Simulation summary

We ran DFT-r2SCAN on LuTaP2 (space group P63/mmc) and found that its E_form is -1.20 eV atom⁻¹.

We ran DFT-r2SCAN on rhombohedral CuGe3Si (space group R-3m) and found that its E_form is 0.01 eV atom⁻¹.

When monoclinic WSc2O6 (space group P21/c) is calculated with r2SCANh, the E_form is -3.16 eV atom⁻¹.

We ran AMSET without the carriers' screening of phonons (r2SCAN's bands fitted to HSE06's, with spin-orbit coupling) on tetragonal HgMg2Te3 (space group I-4m2) (temperature: 900, bands: hse06, carriers: holes, doping: 19) and found that its p-type Seebeck coefficient S (10¹⁹ cm⁻³, 900 K, AMSET) is 466 uV/K, its p-type PF_max (AMSET, 900 K) is 7.5 μW/(cm K²), its doping-optimised p-type AMSET power factor along the most favourable axis at 900 K is 10.7 μW/(cm K²), its thermoelectric power factor (PF) anisotropy ratio, best/worst axis, with hole doping optimized for the best axis (AMSET, T = 900 K) is 9.0 and its ZT_max (p-type, T = 900 K, κ_ph assumed) is 0.49.